DFT (r2SCAN) run on oxygen interstitial at the 40.5° asymmetric Σ23 grain boundary (5 1̄4 3)/(5̄ 1̄3 6) in body-centered cubic molybdenum, rank 82 among 86 sites, lowest MLIP energy first, solute density 0.66 nm⁻² finished: shortest O-Mo distance = 1.97 Å, Bader charge of the O solute = -1.28 e, Voronoi volume of the O solute = 9.8 Å³